First-principles data

When Si3C2 (space group Imm2, orthorhombic) (at 10 gigapascals) is calculated with DFT (PBE), the volume per atom is 11 Å^3/atom.